First-principles data

## B for Si in plane 3 (site 1, with 4 Si as neighbours) at a contact of amorphous Ti0.50Si0.50 on Si, sample 22
a tunnelling model on r²SCAN (VASP, relaxed) results
log10 of the specific contact resistance in Ω cm²: -9.40